Simulation summary

cleavage of Si2Cl6* into SiCl2SiCl3* and Cl* on the (111) face of Ni/Si-terminated NiSi predosed with 0.6 iPr-dad per square nanometre, 1.54 nm² cell, iPr-dad: 1,4-diisopropyl-1,4-diazabutadiene; rev-vdW-DF2 (remark: this method missed its lab check on clean surfaces' barriers; the clean surface's cell may differ in width); change in transition-state energy from the clean surface, with both energies relative to the gas 0.02 eV
the reaction RuF5* → RuF4* + F* on Ru(0001) precovered with 4.9 C2H5 per nm², 1.02 nm² cell; rev-vdW-DF2 (remark: this method missed its lab check on clean surfaces' barriers; the layer has a lower arrangement that the search missed; the search may have missed a lower arrangement of the layer; further bonds break past the saddle); change in transition-state energy from the clean surface, with both energies relative to the gas 0.00 eV